First-principles data

loss of one I atom from adsorbed Al(CH3)I to the Mo(111) surface, leaving Al(CH3)* and I* / harmonic transition-state theory on RPBE//rev-vdW-DF2 (remark: no saddle, as the path falls straight to the products) / log10 of the forward rate coefficient in s⁻¹ at 200 °C: 11.6 / log10 of the forward rate coefficient in s⁻¹ at 300 °C: 11.7 / log10 of the forward rate coefficient in s⁻¹ at 400 °C: 11.9 / log10 of the backward rate constant in site⁻¹ s⁻¹ at 300 °C and unit coverages: 7.1
(CH3)2NNH2* → N(CH3)2* + NH2* on Rh(111) / harmonic transition-state theory on r²SCAN+rVV10//rev-vdW-DF2 (remark: the same calculation in rev-vdW-DF2 missed its lab check on barriers; the slab's lower magnetic state isn't used) / log10 of the forward rate coefficient in s⁻¹ at 200 °C: 9.1 / log10 of the forward rate coefficient in s⁻¹ at 300 °C: 9.9 / log10 of the forward rate coefficient in s⁻¹ at 400 °C: 10.4 / log10 of the backward rate constant in site⁻¹ s⁻¹ at 300 °C and unit coverages: -1.3 / log10 of the reactive uptake coefficient per gas-surface collision at T = 300 °C: 0.0
the reaction Ru(dmbd)(CO)3* + O* → Ru(CO)3* + CH3C(CH2)C(CH2)(CH3)O* on Ru(0001) precovered with 7.5 O per nm², 1.59 nm² cell, dmbd: 2,3-dimethylbutadiene / harmonic transition-state theory on r²SCAN+rVV10//rev-vdW-DF2 (remark: the same calculation in rev-vdW-DF2 missed its lab check on clean surfaces' barriers; an adsorbed state may be short-lived; the barrier may be too high, as the path starts above the reactants' lowest state; only an estimate, as no saddle converged; may be too fast, as any rise to the separated fragments isn't counted) / log10 of the forward rate constant in s⁻¹ at 200 °C, per site at unit coverages: -15.0 / log10 of the forward rate constant in s⁻¹ at 300 °C, per site at unit coverages: -10.0 / log10 of the forward rate constant in s⁻¹ at 400 °C, per site at unit coverages: -6.5